{"compound": "gas-phase dissociation Cu(CNMe)⁻ (in loosely held pieces) → Cu + CNMe⁻ (as loosely held pieces)", "system": "CNMe: methyl isocyanide", "method": "ωB97M-V//ωB97X-D3(BJ)", "remark": "not checked against measurements", "ΔE of dissociation at 0 K [eV]": 1.78}
{"compound": "gas-phase reaction ZrBr2⁻ → ZrBr⁻ + Br", "method": "ωB97M-V//ωB97X-D3(BJ)", "remark": "not checked against measurements; a ground state's spin is unsure", "ΔE of dissociation at 0 K [eV]": 5.07}
{"compound": "the gas-phase dissociation GeCl(NH2)⁻ → GeCl⁻ + NH2", "method": "ωB97M-V//ωB97X-D3(BJ)", "remark": "not checked against measurements", "ΔE of dissociation at 0 K [eV]": 3.03}
{"compound": "NO loss from the weakly bound gas-phase complex Co(CO)2(NO)(N2)⁻ to give Co(CO)2(N2)⁻", "method": "ωB97M-V//ωB97X-D3(BJ)", "remark": "not checked against measurements; the double hybrid and the other functionals disagree; spin-contaminated", "ΔE of dissociation at 0 K [eV]": 1.79}
{"compound": "gas-phase dissociation GeMe3(OPh)⁻ → GeMe3 + OPh⁻", "method": "ωB97M-V//ωB97X-D3(BJ)", "remark": "not checked against measurements; the ion is at best metastable", "ΔE of dissociation at 0 K [eV]": 0.54}
{"compound": "loss of neutral Hf from gas-phase Hf(NCO)⁺ to give NCO⁺", "method": "ωB97M-V//ωB97X-D3(BJ)", "remark": "not checked against measurements; spin-contaminated; an atom's spin-orbit lowering may be too small", "ΔE of dissociation at 0 K [eV]": 10.20}
{"compound": "gas-phase bond cleavage in TeOCl2⁻ yielding TeOCl + Cl⁻", "method": "ωB97M-V//ωB97X-D3(BJ)", "remark": "not checked against measurements", "ΔE of dissociation at 0 K [eV]": 1.76}
{"compound": "gas-phase fragmentation of the rearranged TeI4⁺ cation to I⁺ and neutral TeI3", "method": "ωB97M-V//ωB97X-D3(BJ)", "remark": "not checked against measurements", "ΔE of dissociation at 0 K [eV]": 3.41}
{"compound": "gas-phase dissociation SiEt2Cl2⁻ → SiEtCl2⁻ + C2H5", "method": "ωB97M-V//ωB97X-D3(BJ)", "remark": "not checked against measurements; the ion is at best metastable", "ΔE of dissociation at 0 K [eV]": 1.45}
{"compound": "gas-phase reaction SiHCl2Br⁻ → SiCl2Br⁻ + H", "method": "ωB97M-V//ωB97X-D3(BJ)", "remark": "not checked against measurements", "ΔE of dissociation at 0 K [eV]": 1.41}
{"compound": "gas-phase reaction TiHF3⁻ → TiHF2⁻ + F", "method": "ωB97M-V//ωB97X-D3(BJ)", "remark": "not checked against measurements", "ΔE of dissociation at 0 K [eV]": 6.37}
{"compound": "the gas-phase dissociation Et2S⁺ → CH3CH2SCH2⁺ + CH3", "system": "parent molecule: diethyl sulfide", "method": "ωB97M-V//ωB97X-D3(BJ)", "remark": "not checked against measurements", "ΔE of dissociation at 0 K [eV]": 1.95}